When Ti5Nb (space group P2/m) is calculated with DFT-r2SCAN, the bulk modulus is 122 GPa.
When HfZr3N4 (space group P4/mmm) is calculated with PET-OMAD-S (machine-learned potential), the bulk modulus is 251 GPa.
We ran DFT-PBEsol on tetragonal CaFeIrP<sub>2</sub> (space group I-4m2) and found that its bulk modulus is 137 GPa.
We ran MACE-MPA-0 (machine-learned potential) on orthorhombic Co<sub>12</sub>Mn<sub>2</sub>MoV (space group Imm2) and found that its bulk modulus is 173 GPa.
We ran SevenNet-l3i5 (machine-learned potential) on monoclinic HfO<sub>7</sub>Si<sub>2</sub>Sn (space group C2) and found that its bulk modulus is 122 GPa.
When hexagonal CN<sub>2</sub>VW<sub>2</sub> (space group P-6m2) is calculated with MACE-MPA-0 (machine-learned potential), the bulk modulus is 338 GPa.
When trigonal CdI<sub>6</sub>InRb (space group P312) is calculated with DFT-r2SCAN, the bulk modulus is 11 GPa.
We ran DFT-PBEsol on In2PSb (space group C2) and found that its bulk modulus is 53 GPa.
When rhombohedral Al<sub>3</sub>GaInSb<sub>5</sub> (space group R3m) is calculated with DFT-PBEsol, the bulk modulus is 51 GPa.
When orthorhombic Ag<sub>2</sub>BiNa<sub>4</sub>Sb (space group Amm2) is calculated with SevenNet-l3i5 (machine-learned potential), the bulk modulus is 24 GPa.
We ran DFT-PBEsol on Ni3PtSi8 (space group Pm-3m) and found that its bulk modulus is 156 GPa.
We ran DFT-r2SCAN on tetragonal MoSiV<sub>2</sub> (space group P4<sub>2</sub>/mmc) and found that its bulk modulus is 228 GPa.